- PbSn5Se6 [C2/m], (010)-oriented surface, 19.0 Å thick film: HSEsol+SOC E_vac − E_VBM 4.54 eV
- MgCu2SiSSe3 [Cm], (010) surface, 11.9 Å film: HSE12 E_vac − E_VBM 6.47 eV
- Cd5SSe2Te2 [Cm], (010) surface, 8.8 Å film: r2SCAN+D4 E_vac − E_VBM 5.79 eV
- GaAlS3 [Cmc21], sheet, 2 layers: r2SCAN+D3(BJ) E_vac − E_VBM 6.85 eV
- Ga4N3P [R3m], (11-20)-oriented surface, 5.0 Å thick film: PBEsol E_vac − E_VBM 5.20 eV
- Ga6Te4SeS, freestanding sheet: PBEsol (remark: doubtful) E_vac − E_VBM 5.29 eV
- Mg2Cr2O7, slab model of the (110) surface, thickness ≈ 15 Å, indices referred to the ordered cell: HISS (remark: doubtful) E_vac − E_VBM 6.03 eV
- MgSnPAs [Cc], (010) surface, 8.5 Å film: optPBE-vdW E_vac − E_VBM 5.49 eV
- Ruddlesden-Popper Sr3Fe2O6, (101)-oriented surface, 3.7 Å thick film: PBEsol (remark: not the ground state) E_vac − E_VBM 3.94 eV
- Zn2GaPN4 [I-4], (100)-oriented surface, 4.5 Å thick film: LDA E_vac − E_VBM 5.80 eV
- Na2TiO3 [C2/c], (001)-oriented surface, 10.0 Å thick film: PBEsol+U E_vac − E_VBM 4.78 eV
- BaMg2FeH8 [P-3m1], (10-10) surface, 11.7 Å film: MS2 E_vac − E_VBM 4.22 eV